First-principles data

r2SCAN predicts that germanium-site magnesium in CoMn₂Ge (F4̄3m) (site fraction 1/8) has a lattice parameter a of 5.956 angstrom, an average distance from the dopant site to its 8 nearest neighbors of 2.637 angstrom and a per-atom volume change ΔV/V_0 of 0.448 %.